Computed values

When Pd14InGa (space group P4/mmm) is calculated with r2SCAN, the average QTAIM atomic volume of Pd is 15.4 Å³, the average QTAIM atomic volume of In is 13.8 Å³ and the average QTAIM atomic volume of Ga is 11.9 Å³.